Calculated properties

compound; space group; system; method; result
TaZnAl2; I-4m2; -; PET-OMat-S (machine-learned potential); lowest optical phonon at the zone centre (negative if imaginary) 127.2 cm⁻¹
Pd2ZrAg; P4/mmm, no. 123; -; SevenNet-l3i5 (machine-learned potential); lowest optical phonon at the zone centre (negative if imaginary) 93.20 cm⁻¹
Sn5GeSi4C2; Cm, no. 8; -1% biaxial strain parallel to (001); GGA-PBEsol; lowest optical phonon at the zone centre (negative if imaginary) 52.51 cm⁻¹
SnSrNa2I6; R3, no. 146; -; r²SCAN; "lowest optical phonon at the zone centre (negative if imaginary) 34.80 cm⁻¹; mean electronic relative permittivity 3.978; long-wavelength refractive index (mean over directions) 1.995; birefringence (extraordinary less ordinary index) 0.008"